Simulation summary

According to DFT (LDA), Lu-substituted wurtzite AlN (41.7% cation-site substitution) (stress-free, one quasi-random Al28Lu20N48 cell) has an open-circuit longitudinal sound velocity along the c axis of 5.88 km s⁻¹.